TiRhCu4 (F-43m) by RPA@r2SCAN → formation energy -0.16 eV per atom